DFT results

[r2SCAN] Zr in P63/mmc, vacancy-assisted Ca migration, Zr-site substitutional–vacancy pair, vacancy also on the Zr site: magnetic moment of Ca (in the lowest state) = 0 μB, relaxation volume (in the lowest state) = -2.6 Å³, shortest Ca-Zr distance (in the lowest state) = 3.16 Å